Computed values

Crystal & Symmetry & Functional & Remark & Electron band mass [m₀] \\
\hline
barium tungsten sulfide (BaW₂S₆) & No. 12 & HISS+SOC & doubtful & 0.74 \\
ZnB₂O₄ (zinc metaborate) & No. 15 & DFT-PBEsol & - & 0.54 \\
ordered GeAl₀.₅Ga₁.₅O₄ & No. 1 & DFT-r2SCAN & - & 1.32 \\
tantalum iridium germanide (TaIrGe) & No. 216 & DFT-r2SCAN & - & 0.28 \\